| crystal | symmetry | case | theory | result |
|---|---|---|---|---|
| MgYAu2 (110) | P4/mmm | 7.2-Å-thick slab | GGA-PBEsol | mean density of states in a window of roughly ±0.2 eV centred on EF 0.579 states/eV per atom |
| V6W5Mo (001) | Immm | 12.9-Å-thick slab | r²SCAN+SOC | work function φ 4.86 eV |
| orthorhombic WP2 (100) | - | 4.7-Å-thick slab | GAM | work function φ 4.50 eV |
| ZrCu7Al5 | Cm | neutral vacancy on the Cu sublattice (V_Cu) (site 2 of 3), 26 atoms per supercell | HSE03 | mean density of states in a window of roughly ±0.4 eV centred on EF 0.282 states/eV per atom |